Simulation summary

Formula	Symmetry	System	Functional	Result
KCrO2	C2/m	-	HSEsol	theoretical widest gap near the Fermi level 4.441 eV; theoretical gap between filled and empty levels 4.441 eV; largest spin moment on one atom 2.494 μB
MnFeCl4	C2/m	two-dimensional (2D) nanosheet, 1-layer	rev-vdW-DF2	cleavage energy 0.22 J/m2